Calculated properties

* triclinic Al₂SnO₅ (No. 2): r2SCAN E_form -2.64 eV per atom
* cubic Cd₃BeTe₄ (No. 215): r2SCAN, harmonic minimum optical phonon frequency at q = 0 (r2SCAN, imaginary given as negative) 38 cm-1, r2SCAN frequency of the highest-lying Γ phonon before the LO-TO correction 383 cm-1, min. cell-doubling phonon freq. (r2SCAN, imaginary as negative) 33 cm-1, r2SCAN most negative phonon frequency (0 if no imaginary modes) 0 cm-1, highest lattice vibrational frequency from the r2SCAN meta-GGA 396 cm-1, r²SCAN mean phonon frequency 136 cm-1
* monoclinic AuAsO₄ (No. 15): HSEsol calculated bandgap energy 3.86 eV
* monoclinic GdRuO₄ (No. 15): r2SCAN average volume per atom 12.3 Å3/atom